| Crystal | Space group | Theory | Result |
|---|---|---|---|
| RbGa3O5(1 0 0) slab | Pmma, orthorhombic | DFT-r2SCAN | surface formation energy 1.2 J m⁻² |
| bismuth telluride | C2/m, monoclinic | r2SCAN+rVV10 | surface tellurium vacancy formation energy 1.31 eV |